crystal, functional, remark, log10 of the forward rate constant in s⁻¹ (200 °C), log10 of the forward rate constant in s⁻¹ (300 °C), log10 of the forward rate constant in s⁻¹ (400 °C), "log10 of the backward rate constant in s⁻¹ (300 °C, per site at unit coverages)"
CH2CHCHCCHCH* → CHCHCCHCH* + CH2* on Cu(111), harmonic transition-state theory on r2SCAN+rVV10//rev-vdW-DF2, the same calculation in rev-vdW-DF2 missed its lab check on barriers; the saddle has no imaginary mode on a rigid slab, -1.2, 1.3, 3.1, 10.3